First-principles data

Task: estimate the r2SCAN result for tetragonal Cr2In (space group I4/mmm, No. 139).
Answer: a 3.013 Å, c-axis lattice parameter 9.473 Å, mass density 8.451 g/cm3, nearest-neighbor distance averaged over all atoms 2.523 Å and shortest interatomic contact 2.378 Å

Q: What does PBE give for a substitutional Fe atom in α-elemental chromium (1 in every 32 substituted)?
A: The a is 2.845 Å and the average distance from the dopant site to its 8 nearest neighbors is 2.477 Å.